First-principles data

[r²SCAN] La2AgSn2 (C2/m): theoretical band-gap energy = 0.00 eV
[HSE06] HfZrSi2 (Amm2): theoretical band-gap energy = 0.00 eV
[r²SCAN] ZrPd4Zn3 (R-3m): Pd–Zn nearest-neighbor distance = 2.53 Å, Zr–Pd nearest-neighbor distance = 2.73 Å
[r²SCAN + spin-orbit coupling] Tl2ZrSeS2 (P2_1/m): VB spin splitting = 0.00 meV, valence-band spin-splitting constant = 0.00 eV Å, conduction-electron spin splitting = 0.00 meV, k-linear conduction-band spin-splitting coefficient = 0.00 eV Å
[r²SCAN] Mg3Ag4Al (R-3m): elastic tensor component C11 = 147 GPa, elastic tensor component C12 = 54.6 GPa, elastic tensor component C13 = 39.4 GPa, elastic tensor component C33 = 161 GPa, elastic tensor component C44 = 30.4 GPa, elastic tensor component C14 = -21.2 GPa
[r²SCAN] YPd2Zn2 (I4/mmm): density of electronic states at ε_F = 0.44 per eV per atom
[r²SCAN] Ca2PdPt3Ge4 (P-4m2): average Bader charge of Ca = 1.46 e, average Bader charge of Pd = -0.50 e, average Bader charge of Pt = -1.20 e, average Bader charge of Ge = 0.29 e
[r²SCAN] Ba2CuO4 (I4/mmm): electric field gradient V_zz at Ba = 2.87 ×10²¹ V/m², Ba quadrupolar asymmetry parameter η_Q = 0.00, magnitude of C_Q(Ba) = 16.4 MHz, highest Ba NQR frequency = 8.18 MHz, electric field gradient V_zz at Cu = 1.98 ×10²¹ V/m², Cu quadrupolar asymmetry parameter η_Q = 0.00
[r²SCAN] Li3CuP3 (C2/m): intraband plasma frequency = 3.25 eV, Fermi velocity v_F (rms) = 5.81 ×10⁵ m/s, figure of merit ρ_0λ = 27.7 ×10⁻¹⁶ Ω m², ω_p,min = 1.80 eV, highest plasma frequency ω_p in any direction = 4.33 eV, resistivity–mean free path product along the best axis = 16.2 ×10⁻¹⁶ Ω m²
[r²SCAN] Ca2Mg3Cu (P6_3/mmc): density of electronic states at ε_F = 0.65 per eV per atom
[r²SCAN] Sc2RhIn8 (P4/mmm): width of the hyperbolic region = 0.00 eV, interband ε_2 averaged over 800–2500 nm = 40
[r²SCAN] ScMgAg2 (P4/mmm): interband contribution to ε_2 at 3 eV = 11, interband contribution to ε_2 at 5 eV = 5.5
[r²SCAN] MgSn3 (P6_3/mmc): volume = 25.5 Å³/atom
[r²SCAN+rVV10] Cs3SnPSe7 (P-1): Se 4p orbital occupancy per atom = 4.6, centroid of the occupied Se 4p PDOS (E_VBM = 0) = -1.79 eV
[r²SCAN] Ag2AlF5 (Immm): band gap E_g neglecting spin-orbit coupling (r2SCAN) = 2.00 eV
[r²SCAN+U] KNa2UBr6 (R3): uranium site moment = 2.79 μB
[r²SCAN+rVV10] Ag3InAl2Se6 (I-4): average Bader charge of Ag = 0.34 e, average Bader charge of In = 1.16 e, average Bader charge of Al = 2.23 e, average Bader charge of Se = -1.10 e
[r²SCAN+U] FeZrSbO6 (P312): largest sphere-integrated spin magnetic moment = 4.02 μB
[r²SCAN] YTaPt6 (P4/mmm): ε′(633 nm) = 23, optical dielectric constant (imaginary part, 633 nm) = 29
[r²SCAN] Sr2NiIrGa4 (Amm2): Fermi-level DOS projected onto Sr 4d orbitals (per eV per Sr atom) = 0.38, Fermi-level DOS projected onto Ni 3d orbitals (per eV per Ni atom) = 0.41, Fermi-level DOS projected onto Ir 5d orbitals (per eV per Ir atom) = 0.50, Fermi-level DOS projected onto Ga 4s orbitals (per eV per Ga atom) = 0.043, Fermi-level DOS projected onto Ga 4p orbitals (per eV per Ga atom) = 0.38
[r²SCAN] ScAu8Zn4 (I4/mmm): interband contribution to ε_2 at 3 eV = 7.9, interband contribution to ε_2 at 5 eV = 5.2
[r²SCAN shifted to the HSE06 gap] MoSi2-type OsAl2: refractive index perpendicular to the c axis at 589 nm = 4.20, n_c(589 nm) = 4.38
[HSE06] C19H17NS2 (P-1): theoretical minimum vertical gap between the valence and conduction bands = 4.06 eV, theoretical SOC-corrected band gap = 4.03 eV
[r²SCAN] Pd3RhTe6 (R3): interband contribution to ε_2 at 3 eV = 10, interband contribution to ε_2 at 5 eV = 4.3
[r²SCAN] ReIr (P-6m2): interband contribution to ε_2 at 3 eV = 30, interband contribution to ε_2 at 5 eV = 15
[r²SCAN+rVV10] Os2NBr8 (C2/m): m_e* = 3.70 m0
[r²SCAN] HfZrTiNi2Pd2As4 (Pm): ⟨V_Bader⟩(Hf) = 13.3 Å3, ⟨V_Bader⟩(Zr) = 13.7 Å3, ⟨V_Bader⟩(Ti) = 10.7 Å3, ⟨V_Bader⟩(Ni) = 13.0 Å3, ⟨V_Bader⟩(Pd) = 17.9 Å3, ⟨V_Bader⟩(As) = 20.5 Å3
[r²SCAN] FeAl3Si2 (I4cm): density of electronic states at ε_F = 0.19 per eV per atom
[r²SCAN+rVV10] C13H12S2 (P2_12_12): electric field gradient V_zz at S = -23.4 ×10²¹ V/m², S quadrupolar asymmetry parameter η_Q = 0.75, magnitude of C_Q(S) = 39.3 MHz, highest S NQR frequency = 21.4 MHz
[r²SCAN+rVV10] KAg2Zn2Cl7 (R32): m_e* = 0.49 m0
[r²SCAN] Hf3MoMn8 (P1): intraband plasma frequency = 1.74 eV, Fermi velocity v_F (rms) = 1.54 ×10⁵ m/s, figure of merit ρ_0λ = 27.8 ×10⁻¹⁶ Ω m², ω_p,min = 1.52 eV, highest plasma frequency ω_p in any direction = 1.90 eV, resistivity–mean free path product along the best axis = 24.4 ×10⁻¹⁶ Ω m²
[r²SCAN+rVV10] Y2Sc4Te9 (P-3c1): m_e* = 1.70 m0